2H-molybdenum ditelluride in #194, Co interstitial defect, Δμ_i = 0 for all elements, relative to the elemental phases / rev-vdW-DF2 with HSE06 band edges (remark: a lower state may be missing; not checked against measurements) / formation energy (E_F = E_g/2) 1.19 eV / favoured charge state with the Fermi energy at the middle of the band gap 0.00 e
luzonite Ga0.75Al0.25As in #215, substitutional Ru impurity at the Al site, atomically ordered alloy, each species in equilibrium with its pure elemental phase / r²SCAN with HSE06 band edges (remark: not checked against measurements) / formation energy (E_F = E_g/2) 2.61 eV / favoured charge state with the Fermi energy at the middle of the band gap 0.00 e
B-Nb2O5 in C2/c, Bi on Nb's site, with the pure elements as reservoirs / HSE (remark: a hybrid suits this metal reservoir poorly; not checked against measurements) / formation energy (E_F = E_g/2) 7.83 eV / favoured charge state with the Fermi energy at the middle of the band gap 0.00 e / E_form at the VBM (q = +1) 7.10 eV / E_form at the VBM (q = 0) 7.83 eV / E_form at the VBM (q = -2) 12.31 eV
ordered GeSe0.75S0.25 in #2, Co interstitial defect, atomically ordered alloy, each species in equilibrium with its pure elemental phase / HSE (remark: a lower state may be missing; a hybrid suits this metal reservoir poorly; not checked against measurements) / formation energy (E_F = E_g/2) 0.39 eV / favoured charge state with the Fermi energy at the middle of the band gap 1 e / E_form at the VBM (q = +2) -0.64 eV / E_form at the VBM (q = +1) -0.35 eV / E_form at the VBM (q = 0) 0.76 eV / E_form at the VBM (q = -1) 2.01 eV
ordered Ga0.25Al0.75P in #215, substitutional Ba impurity at the Ga site, atomically ordered alloy, each species in equilibrium with its pure elemental phase / r²SCAN with HSE06 band edges (remark: not converged with the cell's size; not checked against measurements) / formation energy (E_F = E_g/2) 2.10 eV / favoured charge state with the Fermi energy at the middle of the band gap -1 e
ordered Mg0.25Zn0.75Se in #215, substitutional Br impurity at the Se site, atomically ordered alloy, each species in equilibrium with its pure elemental phase / r²SCAN with HSE06 band edges (remark: not checked against measurements) / formation energy (E_F = E_g/2) 0.09 eV / favoured charge state with the Fermi energy at the middle of the band gap 1 e
cubic zinc sulfide, substitutional Cr impurity at the Zn site, Δμ_i = 0 for all elements, relative to the elemental phases / r²SCAN with HSE06 band edges (remark: not checked against measurements) / formation energy (E_F = E_g/2) 1.06 eV / favoured charge state with the Fermi energy at the middle of the band gap 0.00 e
rhombohedral bismuth telluride in #166, substitutional Mo impurity at the Bi site, Δμ_i = 0 for all elements, relative to the elemental phases / HSE (remark: a hybrid suits this metal reservoir poorly; not checked against measurements) / formation energy (E_F = E_g/2) 0.58 eV / favoured charge state with the Fermi energy at the middle of the band gap 0.00 e / E_form at the VBM (q = 0) 0.58 eV
rhombohedral lanthanum aluminate, substitutional Gd impurity at the Al site, Δμ_i = 0 for all elements, relative to the elemental phases / r²SCAN with HSE06 band edges (remark: not converged with the cell's size; the guest's 4f shell is frozen; not checked against measurements) / formation energy (E_F = E_g/2) 2.98 eV / favoured charge state with the Fermi energy at the middle of the band gap 0.00 e
rutile GeO2 in P42/mnm, La on Ge's site, with the pure elements as reservoirs / r²SCAN with HSE06 band edges (remark: not converged with the cell's size; not checked against measurements) / formation energy (E_F = E_g/2) 0.97 eV / favoured charge state with the Fermi energy at the middle of the band gap -1 e
ceria (CeO2), Fe interstitial defect, Δμ_i = 0 for all elements, relative to the elemental phases / HSE (remark: a lower state may be missing; a hybrid suits this metal reservoir poorly; not checked against measurements) / formation energy (E_F = E_g/2) -0.24 eV / favoured charge state with the Fermi energy at the middle of the band gap 2 e / E_form at the VBM (q = +5) -6.80 eV / E_form at the VBM (q = +4) -6.23 eV / E_form at the VBM (q = +3) -5.55 eV / E_form at the VBM (q = +2) -3.87 eV
ordered Ga0.5Al0.5Sb in #115, substitutional Cu impurity at the Al site, atomically ordered alloy, each species in equilibrium with its pure elemental phase / rev-vdW-DF2 with HSE06 band edges (remark: not checked against measurements) / formation energy (E_F = E_g/2) 1.28 eV / favoured charge state with the Fermi energy at the middle of the band gap -2 e